DFT results

Crystal & System & Method & Remark & Fermi energy relative to the Si VBM at which charge states +2 and +1 are equally stable [eV] & Fermi energy relative to the Si VBM at which charge states +1 and 0 are equally stable [eV] \\
\hline
P on Si's site with added H near the interface of Si4O5N2 on Si(001) & 3.5 Å into the Si from interface 1 & HISS & one site in one model; a metastable level in HSE06; its depth differs with its charge; the same calculation in HSE06 missed its lab check & 0.91 & 0.17 \\